First-principles data

When a (110) slab of C2 Si1 Ti1 in Pmc21 (d_slab = 11.4 Å) is calculated with r2SCAN, the EA is 3.4 eV.
We ran PBEsol on a (10-11) slab of Ba1 Mg2 O8 P2 in P-3 (d_slab = 12.0 Å) and found that its EA is 2.0 eV.
We ran HISS on a (100) slab of ordered CdS0.25Se0.5Te0.25 in I-42m (d_slab = 6.1 Å) and found that its EA is 3.5 eV.
We ran HSE06 on a (001) slab of ErVO4 (erbium orthovanadate) in I41/a (d_slab = 11.0 Å) and found that its EA is 4.1 eV.